Task: estimate the DFT-r2SCAN result for the (111) surface plane of LaAl3C3 (Pnma).
Answer: surface formation energy 1.28 J/m²

Q: What does DFT-r2SCAN give for ZrMnAl (Cmcm)?
A: The formation energy is -0.42 eV/atom.